Q: What does r2SCAN meta-GGA give for Mn<sub>6</sub>Y<sub>2</sub>O<sub>9</sub> (C2/m)?
A: The average volume per atom is 12.5 A^3/atom.

Q: What does r2SCAN meta-GGA give for Os<sub>2</sub>SrP<sub>2</sub> (I4/mmm)?
A: The average volume per atom is 18.7 A^3/atom.